Computed values

crystal, space group, case, method, remark, total spin moment per cell [μB], maximum site-projected spin moment [μB]
trigonal CeOS, P3m1, "neutral oxygen vacancy (site 2 of 3), 36-site supercell", PBEsol, -, 2, 0.334
monoclinic GeSi₂N₄, P2₁/m, "neutral nitrogen vacancy (site 2 of 4), 28-site supercell", PBE, doubtful, 0.499, 0.095
cubic ordered Rb₀.₇₅Na₀.₂₅MgF₃, Im3̄m, "neutral hydrogen interstitial, 40-site supercell", PBE+U+D3, -, 1, 0.656
trigonal Sn₃N₄ (tin(IV) nitride), P31c, "neutral nitrogen vacancy (site 2 of 4), 28-site supercell", LDA, doubtful, 0.287, 0.060